Calculated properties

formula  symmetry  system  method  remark  formation energy per kink [meV]  estimated mean kink–kink distance for noninteracting thermal kinks at T = 25 °C [nm]  estimated mean kink–kink distance for noninteracting thermal kinks at T = 200 °C [nm]  estimated mean kink–kink distance for noninteracting thermal kinks at T = 400 °C [nm]
tungsten (W)  Im-3m, cubic  kink in the [-111]-directed step bounding the (211) terrace, unreconstructed, (15 5 8) and (15 7 10) kinked vicinals, kink-kink distance 8.2 Å, terrace width 10.7 and 11.7 Å, average of the two kink sorts  PBEsol  the same calculation in r2SCAN+rVV10 missed its lab check; not converged with the slab's thickness or the k-mesh  418  1.6e+06  3900  190